Simulation summary

## Co at the Σ3(111)[1-10] symmetric tilt CTB of fcc Rh, substituting for Rh, 1.33 solute atoms per nm²
LDA results
Co impurity moment: 1.59 μ_B

## (NH2 + H)/Si(100)-(2×1) (one pair per dimer, all NH2 on one side of the row), C atom (in CH2O2; bonded to H and 2 O, and to Si of the surface) of reacted HCOOH (inserted into a surface Si-Si bond), coverage 0.85 per nm²
r2SCAN on r2SCAN+rVV10 geometries results
remark: other products may be lower
ground-state Bader charge of C: 0.54 e
Q_Bader of C (final state, incl. core-hole charge): -0.24 e
Bader electrons gained by the adsorbate upon core-hole creation (overestimates the charge transfer): 0.39

## the transition state of the gas-phase abstraction Ru(CH2CHCHCH2)(PhEt) + F → Ru(cyclo[C(CHCH3)CHCHCHCHCH])(CH2CHCHCH2) + HF, doublet path; PhEt: ethylbenzene
ωB97X-D3(BJ) results
length of the breaking C–H bond: 1.36 angstrom
Mayer bond order (MBO) of the C–H bond being broken: 0.50
r(F–H) for the bond being formed: 1.19 angstrom
Mayer bond index for the forming F-H bond: 0.43

## ruthenium oxide RuO2 (P42/mnm), cleavage fracture on (001) planes, rutile-type structure, cut between atomic planes 1.55 Å apart, with Ru and O outermost on both sides
r²SCAN results
remark: alternating moments, which are left out, would lower it
rigid decohesion energy at an opening of 0.15 Å: 0.266 J/m2
rigid decohesion energy at an opening of 0.3 Å: 0.855 J/m2
rigid decohesion energy at an opening of 0.41 Å: 1.361 J/m2
rigid decohesion energy at an opening of 0.45 Å: 1.547 J/m2
rigid decohesion energy at an opening of 0.6 Å: 2.221 J/m2
rigid decohesion energy at an opening of 0.8 Å: 2.999 J/m2

## bulk GeO2 (P42/mnm), etch reaction GeO2(s) + 4 HCOOH(g) → Ge(HCOO)4(g) + 2 H2O(g)
ωB97M-V//r2SCAN+rVV10 results
remark: only r2SCAN+rVV10 has a lab check's verdict
energy of the overall reaction per atom removed: 1.09 eV

## reaction ZrHCp2Cl* → ZrCp2Cl* + H* on Al-terminated D023-ZrAl3(110)
rev-vdW-DF2 results
remark: an earlier saddle may be higher
transition-state Zr–H bond length for the bond being broken: 2.69 angstrom
magnitude of the TS imaginary frequency with the slab atoms held fixed: 23 cm⁻¹
q_Bader(ads) at the TS: -1.07 e
ZPE difference between transition state and initial state: -0.09 eV

## wurtzite AlN, Zn_{Al}–Mg_{Al} complex, charge -1, spin 1/2, about Cs symmetry, nucleus: Zn with 4 N at 1.97 to 2.11 Å, part of the defect, 2.11 Å from the atom with the most spin
HSE06 results
CQ(⁶⁷Zn): 39.6 MHz
EFG asymmetry parameter η: 0.23
site spin magnetisation (Voronoi-cell integration): 0.050 electrons
s-orbital spin population in the atom's PAW sphere: -0.010 electrons
spin-up minus spin-down p occupation in the atom's PAW sphere: 0.021 electrons
d-orbital spin population in the atom's PAW sphere: 0.042 electrons

## zinc blende GaAs (F-43m), Cu_{Ga}, net spin 1 μB at charge -1 and 0 μB at charge -2
HISS + one-dimensional multiphonon theory with HSE06 coupling results
remark: from an extrapolated curve; other routes probably dominate; such values missed their lab check badly, and real capture can be far faster
σp(T = 300 K) for direct multiphonon capture of a hole at a defect of charge -2: 1.7e-19 cm²

## amorphous In-Ga-Zn oxide (In:Ga:Zn = 2:3:1), O atom (bonded to 1 In, 1 Ga and 1 Zn; 3.24 Å from the defect) at interstitial H (charge -1; as a hydroxyl; nearest metals Ga at 2.3 Å, Zn at 2.5 Å, Zn at 2.8 Å, Ga at 2.9 Å and In at 2.9 Å)
HSE06 on r2SCAN geometries results
remark: such values missed their lab check; a learned potential made the glass; it may ionize in a larger cell; metals trap two of the electrons, and in HSE06 such forms are almost never as stable as charge +1
¹⁷O C_Q: 5.11 MHz

## theta-Al2O3, V_{Al}–Ga_{Al} complex, charge -2, spin 1/2, on the Al site with 4 O at a mean 1.77 Å and the Al site with 4 O at a mean 1.77 Å, about C1 symmetry, nucleus: Al with 6 O at 1.84 to 2.05 Å, 1.89 Å from the atom with the most spin
HSE06 results
quadrupole coupling constant CQ(²⁷Al): 3.98 MHz
EFG asymmetry parameter η: 0.45
site spin magnetisation (Voronoi-cell integration): -0.005 electrons
s-orbital spin population in the atom's PAW sphere: -0.003 electrons
spin-up minus spin-down p occupation in the atom's PAW sphere: -0.005 electrons
d-orbital spin population in the atom's PAW sphere: -0.001 electrons

## a shorted capacitor of polar (Pca21) Hf0.5Zr0.5O2 (001) between CoAl(110) electrodes, 8 cation planes thick, ordered alloy, CsCl-type CoAl strained to fit the film, abrupt single-domain model, polarization counted from cubic fluorite, polarized from bottom to top, with one O vacancy in the outermost layer at the top interface, one per 79 Å², neutral cell, planes counted from the interface that the polarization points away from
r2SCAN+rVV10 results
remark: not checked against measurements; the electrode is strained by up to 6.9%; the defect may be spread over several sites
electronic density of states D(EF) in cation layer 1: 0.033 per eV per cation
electronic density of states D(EF) in cation layer 2: 0.0023 per eV per cation
electronic density of states D(EF) in cation layer 3: 0.00011 per eV per cation
electronic density of states D(EF) in cation layer 4: 1.1e-05 per eV per cation
electronic density of states D(EF) in cation layer 5: 4.2e-05 per eV per cation
electronic density of states D(EF) in cation layer 6: 0.00061 per eV per cation

## gaseous Cd(C8H18O4)(hfac)2 (C8H18O4 has SMILES COCCOCCOCCOC), from the crystal with space group Pna21, 4 formula units per primitive cell
rev-vdW-DF2 results
dipole moment μ: 5.54 D
lowest harmonic vibrational frequency: 11 cm⁻¹
⟨Cd–O⟩: 2.382 angstrom

## an extra O atom in amorphous Ta39Al14N47, in one cell, at the most stable site, with nearby atoms Al 1.78, Al 1.81, Ta 2.18, Ta 2.29 Å away
r²SCAN results
remark: a most stable site has a host atom moved to another place, and a lower one may have been missed; a learned potential made the glass
lowest of the three O vibrational frequencies with host atoms fixed: 400 cm⁻¹
median of the three oxygen vibration frequencies in the frozen-host approximation: 476 cm⁻¹
ω_max of the three O vibrational modes in the frozen-host approximation: 662 cm⁻¹

## Si2Cl6 on Si-terminated Mo3Si(110) with 3.0 preadsorbed N(CH3)2 per nm², 1.35 nm² cell
optB88-vdW//rev-vdW-DF2 results
remark: the same calculation in rev-vdW-DF2 missed its lab check on clean surfaces; it binds differently on the clean surface
change in adsorption energy relative to the clean surface (positive = weaker binding): 0.09 eV

## wurtzite BeO (P63mc), interstitial Ag
DD-RSH-CAM results
remark: a lower state may be missing; the guest may have taken a host atom's site; the carriers may be the host's own; less sure for a partly filled d or f shell; the host's gap may be too wide; this method missed its lab check
(+/0) donor level above the valence band: 7.95 eV
(+/0) donor level below the conduction band: 3.71 eV
(0/-) acceptor level above the valence band: 8.55 eV
(0/-) acceptor level below the conduction band: 3.11 eV

## amorphous oxide with a metal composition of In:Ga:Zn = 3:2:1, H atom (neighbours In at 1.84 Å (which has 5 O), In at 1.93 Å (5 O); nearest O at 2.47 and 2.53 Å) at interstitial H (charge -1; as H on metal; nearest metals In at 1.8 Å, In at 1.9 Å, Ga at 2.9 Å, Ga at 3.0 Å and Ga at 3.1 Å)
r²SCAN results
remark: such values missed their lab check, which had only other elements; a learned potential made the glass; usually not the lowest form at this charge; includes a lasting rearrangement of the glass
quadrupolar coupling C_Q(²H): 0.067 MHz
EFG asymmetry parameter η: 0.15

## amorphous In-Ga-Zn oxide (In:Ga:Zn = 5:1:6), O atom (bonded to 2 In and 1 Ga; 3.87 Å from the defect) at interstitial H (charge -1; as H on metal; nearest metals Zn at 1.6 Å, In at 2.0 Å, Zn at 2.4 Å, Zn at 2.6 Å and Zn at 3.2 Å)
r²SCAN results
remark: such values missed their lab check; a learned potential made the glass; usually not the lowest form at this charge; includes a lasting rearrangement of the glass
¹⁷O C_Q: -5.02 MHz
EFG asymmetry parameter η: 0.76

## ZrO2 (P42/nmc), tetragonal structure, in tension along [110], other stresses relaxed
r²SCAN results
stored elastic energy at 1% elongation: 1.5 meV atom⁻¹
stored elastic energy at 2.5% elongation: 9.2 meV atom⁻¹

## zinc blende GaP, Cu_{Ga}, charge -1, spin 1/2, about C1 symmetry, nucleus: Ga with 4 P at 2.34 to 2.37 Å, 3.87 Å from the atom with the most spin
DD-PBE0 on HSE06 geometries results
remark: the isotropic part lacks core polarization
isotropic hyperfine parameter a(⁶⁹Ga): -26.8 MHz
b(⁶⁹Ga) (axial hf term, A∥ = a + 2b): -0.62 MHz

## bare w-ZnO(10-10), ordered monolayer of the amine C4H11N (R-NH2 → RNH2*, R = butyl), 3.98 molecules per nm², 2 per cell
rev-vdW-DF2 results
remark: this kind of calculation missed its lab check
molecular layer thickness, taken as the vertical distance from the uncoated surface's top atom to the layer's top atom, H not counted: 4.7 angstrom

## gas-phase ion-pair formation e⁻ + SbMe2(tBu) → SbMe2⁻ + tBu⁺ + e⁻
ωB97M-V//ωB97X-D3(BJ) results
remark: not checked against measurements
0 K thermochemical limit for the reaction: 7.93 eV

## aqueous [Ti(H3SiO4)2(OH)3(H2O)]⁻, octahedral, singlet, ligand bound by 2 O, protonated at O ×6; ligand, in any protonation state: silicate
ωB97M-V/SMD//B3LYP-D4 with 12 explicit outer waters results
net intrinsic atomic orbital charge of the outer-sphere water molecules: 0.00 e

## amorphous oxide with a metal composition of In:Ga:Zn = 1:2:1, In atom (neighbours O at 2.09, 2.14, 2.14 and 2.14 Å; nearest metal Ga at 3.13 Å; 1.73 Å from the defect) with the most spin in its sphere at an O vacancy with one H 3.7 Å away (charge 0; as H on metal; the missing O was bonded to 1 In and 2 Ga; the metals nearest to the vacant site are In at 1.7 Å, Ga at 1.8 Å, In at 2.7 Å, Ga at 2.8 Å and Ga at 3.2 Å)
r²SCAN results
remark: a learned potential made the glass; it may ionize in a larger cell; this form is never the stable one in HSE06
s-orbital spin population in the atom's PAW sphere: 0.071 electrons
on-site p spin magnetisation within the PAW radius: 0.051 electrons
d-orbital spin population in the atom's PAW sphere: 0.008 electrons

## indium gallium oxide (amorphous, 1 In per 5 Ga), O atom (bonded to 3 Ga at 1.88 to 1.95 Å) (the higher in coupling of 2 such), defect-free, quenched sample 8
r²SCAN results
remark: such values missed their lab check; a learned potential made the glass
¹⁷O C_Q: 5.70 MHz
EFG asymmetry parameter η: 0.38

## bare monoclinic HfO2(001), surface O atom (bonded to 2 Hf, and to Ga of the adsorbate; 0.3 Å below the adsorbate-free surface's top heavy atom) beside intact adsorbed GaMe3, coverage 0.95 per nm²
r2SCAN on r2SCAN+rVV10 geometries results
remark: the surface is metastable, as it has a lower form
ground-state Bader charge of O: -1.32 e
Q_Bader of O (final state, incl. core-hole charge): -0.80 e

## rutile (TiO2), Ta_{Ti}, charge 0, spin 1/2, about C2v symmetry, nucleus: Ti with 6 O at 1.86 to 2.03 Å, 2.86 Å from the atom with the most spin, the higher in isotropic coupling's size of 2 such
PBEsol on HSE06 geometries results
remark: the defect's images may have set the spin's place
site spin magnetisation (Voronoi-cell integration): 0.105 electrons

## beryllium at the coincidence interface joining Cu(111) to bcc Ta(110), one solute atom per 0.78 nm², matched at 14:10 surface cells, rotated by 10.2°, Ta strained by 3.1% and -2.7%
r²SCAN results
remark: this method missed its lab check; an idealized interface, with no sites tried inside the Ta; the conductor would break within itself first
Δ(2γ_int) per solute atom in the Rice-Wang model, solute on the Cu fracture surface (negative = embrittling): 0.29 eV
solute-induced change in work of separation, with the solute on the Cu side after fracture: 0.06 J/m2

## aqueous-phase ligand substitution [VO(H2O)5]²⁺ + C2H4NO2⁻ → [VO(C2H4NO2)(H2O)3]⁺ + 2 H2O, ligand, in any protonation state: glycinate
PBE0-D3(BJ)/SMD//B3LYP-D4 with no outer waters results
remark: the same calculation in ωB97M-V/SMD missed its lab check; the method's mean absolute error on like measurements is 10.0 log units
binding constant expressed as log10 K at 25 °C: 20.8

## otherwise clean (110)-oriented InP surface, reaction C2H5* + H* → C2H6(g) (recombinative desorption) at two top atoms that face each other across a trough (In-C2H5 and P-H), 1.47 nm² cell
r2SCAN+rVV10 results
zero-point correction to the activation barrier: -0.07 eV
ΔZPE of reaction (to separated products): 0.06 eV

## Hf(NMe2)4 adsorbed on Pt(111), with a quarter layer of O in fcc hollows (2×2), coverage 0.94 per nm², intact
rev-vdW-DF2 results
remark: partly dissociated, with a bond stretched by over 18%; at best metastable, as a reacted form is lower in r2SCAN+rVV10; a bond of the surface opens
closest bonding distance of adsorbate Hf to surface O: 1.91 angstrom

## o-Hf0.5Zr0.5O2(100) on a-SiO2, Hf atom (bonded to 7 O at 1.99 to 2.61 Å and 1 F at 2.17 Å; bonded to the added F; 0.7 Å into the orthorhombic Hf0.5Zr0.5O2 from the interface) at an O vacancy with added F (charge +1; 0.7 Å into the orthorhombic Hf0.5Zr0.5O2 from the interface) in a stack
r2SCAN ΔSCF on HSE06 geometries results
remark: atoms' shifts narrowly missed their lab check; one small model of the interface; the alloy is an ordered stand-in; the frozen core made Hf's shifts 21% too large in test molecules
hafnium 4f binding-energy shift relative to the mean line inside defect-free orthorhombic Hf0.5Zr0.5O2: 1.00 eV

## 5-atom W cluster on the bare m-WO3(001) surface, lowest form found, unreacted with the surface
rev-vdW-DF2 results
remark: the same calculation in r2SCAN+rVV10 missed its lab check; may include a change of the surface itself
energy per atom relative to the bulk metal: 2.04 eV
binding energy per atom relative to free atoms (positive = bound): 6.69 eV